Calculated properties

With r²SCAN+U, we obtain for a (011̄)-oriented surface of iron pyroborate (Fe₂B₂O₅) (P1̄, no. 2) (O termination above Fe, from the bulk band edges) an electron affinity of 2.3 eV. With r²SCAN, we obtain for the (101) surface of BaF4 (P21/m) (ending in 0.5 F (out of 2 F) over 1.5 F (out of 2 F) and Ba, from the bulk band edges) an electron affinity of 6.2 eV. Calculations on Fe₄BaO₇ (0001) (P6₃/m, no. 176) (BaO termination above Fe, from the bulk band edges) with HSE06 yield an electron affinity of 1.0 eV. With r²SCAN, we obtain for the (0001) surface of Sr2Ca(PO4)2 (R-3m) (ending in Sr over 3 O, from the bulk band edges) an electron affinity of -2.1 eV. With r²SCAN+U, we obtain for Ti₄Fe₃CaO₁₂ (211) (Im3̄, no. 204) (O termination above O and Fe₂Ti₂O₂, from the bulk band edges) an electron affinity of 3.3 eV. Calculations on Al₈Sr₁₄Ge₃ (011̄2) (R3̄, no. 148) (half a layer of Sr termination above Al, from the bulk band edges) with r²SCAN yield an electron affinity of 2.8 eV. Calculations on the (20-1) surface of Sr2Cu2ZrSe5 (C2/m) (ending in half a plane of ZrSe2 over Cu, from the bulk band edges) with HSE06 yield an electron affinity of 5.1 eV. With HSE06, we obtain for the (100) surface of YNiSb (F-43m) (ending in YSb over Ni, from the bulk band edges) an electron affinity of 3.0 eV. Calculations on Cd₂MgSe₃ (100) (Imm2, no. 44) (Cd2MgSe3 termination above Cd2MgSe3, from the bulk band edges) with HSE06 yield an electron affinity of 4.3 eV. With HSE06, we obtain for Ta₃GdO₉ (101̄) (P2₁/m, no. 11) (2 O termination above Gd and O, from the bulk band edges) an electron affinity of 2.2 eV. With HSE06, we obtain for the (10-1) surface of BiCuMgS3 (P21/m) (ending in Bi over S, from the bulk band edges) an electron affinity of 2.9 eV. With r²SCAN+U, we obtain for a (011)-oriented surface of vanadium sesquioxide (V₂O₃) (Iba2, no. 45) (O termination above VO, O and 2 V, from the bulk band edges) an electron affinity of 3.4 eV.